* Br₅Cu₂Li₂ [P-1, triclinic]: HSE06 maximum absolute local magnetic moment on Cu (atomic-sphere integration) 0.31 μB, maximum absolute local magnetic moment on Br (atomic-sphere integration) 0.11 μB
* Ba2RhIrO6 [C2/m]: HSE06 maximum absolute local magnetic moment on Ir (atomic-sphere integration) 0.86 μB, maximum absolute local magnetic moment on O (atomic-sphere integration) 0.17 μB, maximum absolute local magnetic moment on Rh (atomic-sphere integration) 0.12 μB
* Fe2SnCl8 [C2/m]: HSE06 maximum absolute local magnetic moment on Fe (atomic-sphere integration) 3.89 μB, maximum absolute local magnetic moment on Cl (atomic-sphere integration) 0.18 μB
* BiNi9TeS8 [P4/mmm]: HSE06 maximum absolute local magnetic moment on Ni (atomic-sphere integration) 1.08 μB
* In2TaBr8 [P-1]: HSE06 maximum absolute local magnetic moment on Ta (atomic-sphere integration) 0.48 μB
* AgBr₈Tl₂U [P2/m, monoclinic]: HSE06 maximum absolute local magnetic moment on U (atomic-sphere integration) 1.18 μB
* CuPO₃F·2H₂O [P2₁/c, monoclinic]: HSE06 maximum absolute local magnetic moment on Cu (atomic-sphere integration) 0.79 μB
* TlRa2LaCu2O7 [Pmm2]: HSE06 maximum absolute local magnetic moment on Cu (atomic-sphere integration) 0.66 μB